{"formula": "P2TeO8", "sg": "C2/m, No. 12", "xc": "r2SCAN", "remark": "doubtful: it includes the strain energy of another functional's geometry", "ΔEf [eV per atom]": -1.7}
{"formula": "Au3Pd5Sn8", "sg": "Pm", "xc": "PBE", "remark": "doubtful: it includes the strain energy of another functional's geometry", "ΔEf [eV per atom]": -0.3}